Relaxed structures from a DFT study of XeF2 adsorbed on θ-TaN(0001), with a full layer of NH in the places of the next N

They can include metastable forms and reference structures, such as a clean host or a free molecule. Learned potentials proposed many of the starting structures, and made any amorphous part.

A slab (F2H12N48Ta48Xe), relaxed in r2SCAN+rVV10 with the first 36 atoms held:
111
Lattice="10.1499 0 0 -5.0749 8.79 0 0 0 32" pbc="T T F"
Ta 0 0 5
Ta 5.075 0 5
Ta 2.537 1.465 5
Ta 7.612 1.465 5
Ta 0 2.93 5
Ta 5.075 2.93 5
Ta -2.537 4.395 5
Ta 2.537 4.395 5
Ta 0 5.86 5
Ta 5.075 5.86 5
Ta -2.537 7.325 5
Ta 2.537 7.325 5
N 3.383 0 6.44
N 8.458 0 6.44
N 0.846 1.465 6.44
N 5.921 1.465 6.44
N -1.692 2.93 6.44
N 3.383 2.93 6.44
N 0.846 4.395 6.44
N 5.921 4.395 6.44
N -1.692 5.86 6.44
N 3.383 5.86 6.44
N -4.229 7.325 6.44
N 0.846 7.325 6.44
Ta 0 0 7.88
Ta 5.075 0 7.88
Ta 2.537 1.465 7.88
Ta 7.612 1.465 7.88
Ta 0 2.93 7.88
Ta 5.075 2.93 7.88
Ta -2.537 4.395 7.88
Ta 2.537 4.395 7.88
Ta 0 5.86 7.88
Ta 5.075 5.86 7.88
Ta -2.537 7.325 7.88
Ta 2.537 7.325 7.88
N 3.382 0.001 9.314
N 0.846 1.463 9.313
N 5.918 1.464 9.315
N 3.384 2.929 9.314
N 8.458 2.928 9.311
N 0.848 4.395 9.314
N 5.918 4.395 9.313
N -1.692 5.86 9.311
N 3.383 5.86 9.313
N 0.845 7.326 9.313
N 5.918 7.325 9.314
N 3.383 8.788 9.313
Ta 10.148 0.001 10.771
Ta 2.537 1.465 10.772
Ta 7.611 1.466 10.765
Ta 0 2.932 10.765
Ta 5.077 2.93 10.773
Ta -2.538 4.394 10.762
Ta 2.538 4.395 10.772
Ta -0.001 5.858 10.766
Ta 5.077 5.859 10.771
Ta -2.539 7.324 10.765
Ta 2.536 7.324 10.772
Ta -0.003 8.789 10.772
N -1.69 2.938 12.135
N -1.687 5.85 12.137
N 8.453 0.002 12.177
N 0.838 1.471 12.182
N 5.921 1.461 12.177
N 3.388 2.929 12.181
N 0.838 4.395 12.172
N 5.929 4.393 12.181
N 3.385 5.862 12.178
N -4.229 7.326 12.176
N 0.836 7.317 12.183
N -1.698 8.786 12.175
Ta 10.133 0.008 13.641
Ta 2.535 1.475 13.644
Ta 5.078 2.924 13.643
Ta 2.563 4.395 13.64
Ta 5.077 5.86 13.635
Ta 2.533 7.316 13.642
Ta -0.021 8.775 13.641
Ta 7.6 1.466 13.659
Ta -0.018 2.953 13.656
Ta -2.498 4.38 13.69
Ta -0.027 5.842 13.654
Ta -2.536 7.318 13.658
N 8.457 2.865 14.782
N -1.721 5.894 14.784
N 3.373 0.02 14.866
N 0.854 1.446 14.869
N 5.896 1.439 14.867
N 3.386 2.932 14.874
N 0.892 4.395 14.857
N 5.887 4.4 14.86
N 3.389 5.861 14.869
N 0.85 7.335 14.871
N 5.893 7.337 14.861
N 3.382 8.765 14.864
H 8.471 0.052 15.875
H 5.953 1.425 15.878
H 0.788 1.465 15.881
H 3.4 2.929 15.886
H 0.877 4.374 15.871
H 5.955 4.446 15.872
H 3.408 5.875 15.881
H -4.189 7.317 15.873
H 0.837 7.322 15.884
H -1.737 8.766 15.878
H 8.695 2.34 16.267
H -2.305 5.989 16.267
F 8.889 1.925 17.128
F -2.743 6.083 17.133
Xe 5.59 3.009 18.419

A slab (F2H12N48Ta48Xe), relaxed in rev-vdW-DF2 with the first 36 atoms held:
111
Lattice="10.1844 0 0 -5.0922 8.8199 0 0 0 32.1088" pbc="T T F"
Ta 0 0 5.017
Ta 5.092 0 5.017
Ta 2.546 1.47 5.017
Ta 7.638 1.47 5.017
Ta 0 2.94 5.017
Ta 5.092 2.94 5.017
Ta -2.546 4.41 5.017
Ta 2.546 4.41 5.017
Ta 0 5.88 5.017
Ta 5.092 5.88 5.017
Ta -2.546 7.35 5.017
Ta 2.546 7.35 5.017
N 3.394 0 6.462
N 8.487 0 6.462
N 0.849 1.47 6.462
N 5.941 1.47 6.462
N -1.698 2.94 6.462
N 3.395 2.94 6.462
N 0.849 4.41 6.462
N 5.941 4.41 6.462
N -1.698 5.88 6.462
N 3.394 5.88 6.462
N -4.243 7.35 6.462
N 0.849 7.35 6.462
Ta 0 0 7.907
Ta 5.092 0 7.907
Ta 2.546 1.47 7.907
Ta 7.638 1.47 7.907
Ta 0 2.94 7.907
Ta 5.092 2.94 7.907
Ta -2.546 4.41 7.907
Ta 2.546 4.41 7.907
Ta 0 5.88 7.907
Ta 5.092 5.88 7.907
Ta -2.546 7.35 7.907
Ta 2.546 7.35 7.907
N 3.394 -0.001 9.345
N 0.849 1.468 9.345
N 5.94 1.47 9.343
N -1.697 2.94 9.343
N 3.393 2.94 9.345
N 0.85 4.41 9.345
N 5.939 4.412 9.345
N -1.696 5.881 9.345
N 3.394 5.88 9.345
N 0.849 7.348 9.346
N -4.244 7.35 9.345
N 3.396 8.817 9.345
Ta 5.093 0 10.802
Ta 10.183 0.001 10.809
Ta 2.547 1.469 10.807
Ta 7.638 1.47 10.8
Ta 0 2.938 10.802
Ta 5.093 2.941 10.802
Ta 2.546 4.41 10.808
Ta 7.636 4.409 10.801
Ta 0 5.878 10.807
Ta 5.091 5.881 10.808
Ta -2.547 7.349 10.807
Ta 2.546 7.352 10.809
N 8.482 0.009 12.222
N 0.849 1.472 12.216
N 5.947 1.477 12.18
N 3.402 2.938 12.22
N 8.478 2.938 12.181
N 0.847 4.404 12.215
N 5.944 4.404 12.209
N -1.699 5.871 12.219
N 3.39 5.883 12.221
N -4.244 7.354 12.219
N 0.846 7.35 12.216
N -1.692 8.818 12.214
Ta 0 0.004 13.686
Ta 5.102 0.001 13.7
Ta 2.564 1.462 13.683
Ta 7.622 1.5 13.733
Ta -0.007 2.931 13.702
Ta 5.116 2.935 13.697
Ta 2.55 4.411 13.689
Ta 7.631 4.39 13.693
Ta -0.003 5.862 13.682
Ta 5.078 5.899 13.685
Ta -2.552 7.345 13.687
Ta 2.54 7.352 13.687
N 5.899 1.448 14.837
N -1.661 2.962 14.837
N 0.876 1.456 14.918
N 3.377 2.939 14.92
N 0.864 4.418 14.914
N 5.918 4.45 14.909
N -1.688 5.892 14.916
N 3.393 5.883 14.924
N 0.844 7.32 14.918
N 5.938 7.353 14.92
N -1.714 8.808 14.911
N 3.41 8.79 14.92
H 3.445 0.027 15.932
H 8.475 0.023 15.941
H 0.877 1.513 15.939
H 3.429 2.899 15.942
H 0.79 4.386 15.935
H 5.938 4.426 15.933
H -1.676 5.826 15.938
H 3.387 5.88 15.946
H -4.225 7.357 15.942
H 0.795 7.352 15.939
H 5.367 1.371 16.331
H -1.356 3.414 16.33
F 4.926 1.31 17.215
F -1.101 3.786 17.211
Xe -2.576 7.306 18.528

A slab (F2H12N48Ta48Xe), relaxed in vdW-DF2 with the first 36 atoms held:
111
Lattice="10.427 0 0 -5.2135 9.03 0 0 0 32.8736" pbc="T T F"
Ta 0 0 5.137
Ta 5.214 0 5.137
Ta 2.606 1.505 5.137
Ta 7.82 1.505 5.137
Ta 0 3.01 5.137
Ta 5.214 3.01 5.137
Ta -2.606 4.515 5.137
Ta 2.606 4.515 5.137
Ta 0 6.02 5.137
Ta 5.213 6.02 5.137
Ta -2.606 7.525 5.137
Ta 2.606 7.525 5.137
N 3.475 0 6.616
N 8.689 0 6.616
N 0.869 1.505 6.616
N 6.083 1.505 6.616
N -1.738 3.01 6.616
N 3.475 3.01 6.616
N 0.869 4.515 6.616
N 6.083 4.515 6.616
N -1.738 6.02 6.616
N 3.475 6.02 6.616
N -4.345 7.525 6.616
N 0.869 7.525 6.616
Ta 0 0 8.095
Ta 5.214 0 8.095
Ta 2.606 1.505 8.095
Ta 7.82 1.505 8.095
Ta 0 3.01 8.095
Ta 5.214 3.01 8.095
Ta -2.606 4.515 8.095
Ta 2.606 4.515 8.095
Ta 0 6.02 8.095
Ta 5.213 6.02 8.095
Ta -2.606 7.525 8.095
Ta 2.606 7.525 8.095
N 0.869 1.503 9.567
N 6.081 1.504 9.564
N -1.738 3.01 9.564
N 3.473 3.01 9.566
N 0.869 4.515 9.567
N 6.081 4.517 9.566
N -1.737 6.021 9.566
N 3.474 6.02 9.567
N -4.345 7.525 9.566
N 0.869 7.523 9.567
N -1.739 9.029 9.566
N 3.477 9.027 9.567
Ta 5.215 0 11.059
Ta 10.425 0.002 11.068
Ta 2.608 1.504 11.066
Ta 7.82 1.505 11.057
Ta -0.001 3.008 11.06
Ta 5.214 3.01 11.059
Ta 2.607 4.514 11.067
Ta 7.818 4.514 11.058
Ta 0 6.018 11.066
Ta 5.213 6.02 11.066
Ta -2.607 7.524 11.066
Ta 2.606 7.527 11.068
N 8.684 0.008 12.516
N 0.868 1.507 12.51
N 6.088 1.513 12.459
N 3.483 3.007 12.514
N 8.677 3.007 12.459
N 0.867 4.508 12.508
N 6.085 4.508 12.501
N -1.739 6.01 12.512
N 3.472 6.022 12.513
N -4.346 7.528 12.512
N 0.867 7.526 12.51
N -1.733 9.027 12.507
Ta 0 0.003 14.014
Ta 5.223 0.003 14.034
Ta 2.628 1.494 14.012
Ta -0.008 3.001 14.037
Ta 5.245 3 14.028
Ta 2.612 4.517 14.016
Ta 7.812 4.484 14.024
Ta -0.003 5.998 14.011
Ta 5.197 6.043 14.012
Ta -2.615 7.519 14.013
Ta 2.602 7.526 14.015
Ta 7.8 1.544 14.072
N 6.043 1.472 15.167
N -1.692 3.027 15.168
N 6.058 4.557 15.245
N -1.755 9.014 15.248
N 0.899 1.491 15.256
N 3.458 3.01 15.256
N 0.888 4.522 15.253
N -1.73 6.032 15.25
N 3.474 6.021 15.263
N -4.346 7.526 15.259
N 0.863 7.494 15.256
N 3.491 9 15.258
H 3.506 0.005 16.265
H 8.685 0.007 16.276
H 0.902 1.537 16.273
H 3.494 2.985 16.274
H 0.838 4.498 16.27
H 6.069 4.548 16.264
H -1.723 5.987 16.268
H 3.47 6.016 16.279
H -4.327 7.527 16.276
H 0.821 7.516 16.273
H 5.522 1.39 16.777
H -1.408 3.486 16.775
F 5.091 1.321 17.649
F -1.168 3.861 17.643
Xe -2.505 7.463 18.916
